Computed values

Rh(Me-amd)(CO)2 adsorbed on Rh(111) precovered with 5.7 NH per nm², 1.57 nm² cell, Me-amd: N,N'-dimethylacetamidinate by rev-vdW-DF2 => minimum Rh-Rh bond length between adsorbate and surface 2.60 Å, d$_{min}$(C–Rh), adsorbate C to surface Rh 1.92 Å, Rh–N bond distance in the adsorbate 2.10 Å, max. C-N bond length (adsorbate) 1.45 Å, max. Rh-C bond length (adsorbate) 2.54 Å, d_C–C of the adsorbed species 1.50 Å